Task: estimate the TASK on r2SCAN geometries result for 4H-SiC (P63mc) with Sn on 0.781% of the C sites (3.8×10²⁰ cm⁻³) (periodic array of neutral dopants, site beside 4 Si (hexagonal), at the undoped r2SCAN lattice, site symmetry 3m, no spin-orbit coupling) (remark: not checked against measurements; another form is close in energy, and other methods may prefer it).
Answer: shift of the valence band edge on doping (aligned at the host's cores) -0.069 eV, spectral weight kept by the valence band edge 90 %, share of the valence band edge on Sn 0.6 %, shift of the conduction band edge on doping (aligned at the host's cores) -0.027 eV, spectral weight kept by the conduction band edge 95 % and share of the conduction band edge on Sn 1.6 %

Task: estimate the r2SCAN-D4//ωB97X-D3(BJ) result for the gas-phase dissociative ionization e⁻ + OtBu → tBu + O⁺ + 2 e⁻ (parent molecule: tert-butoxyl radical) (remark: not checked against measurements).
Answer: thermochemical threshold energy at 0 K 17.59 eV

Task: estimate the transition-state theory on rev-vdW-DF2//r2SCAN+rVV10 (no better than guessing on published processes) result for the initial uptake of (cyclopentadienyl)tris(dimethylamido)hafnium after the inhibitor 1,3-dimethylimidazol-2-ylidene (100 Pa; a full layer wherever it stays) on bare Cu(111) versus amorphous SiO2 with 4.1 OH per nm² (precursor at 10 Pa) (remark: this method missed its lab check on sticking probabilities; first steps on ideal surfaces, not a film's selectivity; one patch of a glass that a learned potential made; the slab has a lower form; this approach missed its lab check on selectivity; uptake on Cu(111) is rough; uptake on SiO2 may be too high).
Answer: log10 of the uptake rate on Cu(111) over that on SiO2 (150 °C) -21.0, log10 of the uptake rate on Cu(111) over that on SiO2 (250 °C) -18.2 and log10 of the uptake rate on Cu(111) over that on SiO2 (350 °C) -16.3

Task: estimate the PBEsol on r2SCAN geometries result for Rh on the Al site in cubic nickel monoaluminide (NiAl) [Pm-3m] (chemical potentials bounded by the elemental phases or spontaneous vacancy formation, competing compounds not considered) (remark: not checked against measurements).
Answer: solution energy (Ni-rich, Rh from bulk Rh) -0.12 eV and solution energy (Al-rich, Rh from bulk Rh) 0.99 eV

Task: estimate the r2SCAN-D4//ωB97X-D3(BJ) result for non-resonant production of the fragment ion pair Sb⁺ + OH⁻ by electron impact on gaseous Sb(OH) (remark: not checked against measurements; an atom's spin-orbit lowering may be too small).
Answer: thermochemical threshold energy at 0 K 10.30 eV

Q: What does rev-vdW-DF2 on r2SCAN+rVV10 geometries give for the reaction Si-O + NH3 → Si-NH2 + H-O of one molecule with one Si-O bond in H-free a-SiO_xC_y with 9 at.% C (cell composition Si42C10O64) (scission of a representative 1.66 Å bond, with 3 O and 1 C around the attacked silicon and 2 Si subtending 129° at the leaving oxygen) (remark: barely checked against measurements; the glass is a bond-switching model; probably about 0.2 eV too low, to judge by coupled cluster on molecules)?
A: The transition-state energy (relative to the free gas and the empty glass) is 1.41 eV.

Q: What does r2SCAN-D4//ωB97X-D3(BJ) give for the gas-phase ligand exchange Ir(acac)(cod) + BH3 → IrH(cod) + BH2OC(CH3)(CHC(CH3)(O)) (acac: acetylacetonate, cod: 1,5-cyclooctadiene) (remark: not checked against measurements)?
A: The transition-state enthalpy at 298 K (relative to the separated reactants, singlet path, step 2 of 2) is -63.1 kJ/mol.

Task: estimate the ωB97M-V/C-PCM//B3LYP-D4 result for the aqueous cleavage of the In-O bond of In(OH)2(H2O)-OZn(OH)(H2O)2 (a cluster model of an oxide of In, Ga, Zn or Sn, such as IGZO or ITO) by F⁻ (3 additional explicit waters, etchant concentration 1 mol L⁻¹, via initial coordination of the entering ligand to the metal, not the lowest route located) (remark: this method missed its lab check; rough, as a constrained structure stands in for a saddle; the metal has fewer neighbors than in many solids, so may react far more easily than its film; the metal may hold too few waters; ωB97M-V's barriers on metals are below measured ones; forms with a further bridge, which can be much lower, were left out).
Answer: Gibbs energy barrier at 25 °C (largest rise from the reactants or any minimum reached first) 46.8 kJ/mol

Q: What does optB88-vdW//rev-vdW-DF2 give for Co(Me-amd) adsorbed on Al/Co-terminated CoAl(110) (Me-amd: N,N'-dimethylacetamidinate) (remark: the same calculation in rev-vdW-DF2 missed its lab check)?
A: The formation energy (against Co(s), CH4(g), NH3(g) and H2(g)) is 3.89 eV.

Q: What does LAK on r2SCAN geometries give for an O atom (bonded to 2 In and 1 Zn; 3.86 Å from the defect) at interstitial H (charge -1; as a hydroxyl; nearest metals In at 2.5 Å, In at 2.8 Å, In at 2.8 Å, In at 3.1 Å and In at 3.4 Å) in amorphous In-Zn oxide (In:Zn = 2:1) (remark: such values missed their lab check; a learned potential made the glass; metals trap two of the electrons, and in HSE06 such forms are almost never as stable as charge +1; includes a lasting rearrangement of the glass)?
A: The quadrupole coupling C_Q of ¹⁷O is 4.66 MHz.

Task: estimate the TASK on r2SCAN geometries result for heavily doped Ge (Fd-3m) with Sb substituting for 0.463% of the host atoms (2.0×10²⁰ cm⁻³) (periodic dopants in the neutral charge state, undoped r2SCAN lattice vectors, spin-orbit effects omitted, bottom of the conduction band taken at L) (remark: not checked against measurements; the sampled k-points may miss some valleys).
Answer: Fermi level above the conduction band edge (undoped host with as many electrons in jellium) 0.200 eV

Q: What does rev-vdW-DF2//r2SCAN+rVV10 give for an inhibitor layer of (dimethylamino)trimethylsilane (bound by SiMe3(NMe2) → SiC3H9* + C2H6N*) on bare noncrystalline HfO2 (1.19 nm² surface unit cell) (remark: r2SCAN+rVV10 missed its lab check on layers' densities and losses; one more molecule would fit; one patch of a glass that a learned potential made; sensitive to the site)?
A: The reaction energy per added molecule (from 0 to 0.8 per nm²) is -1.81 eV and the reaction energy per added molecule (from 0.8 to 1.7 per nm²) is -0.93 eV.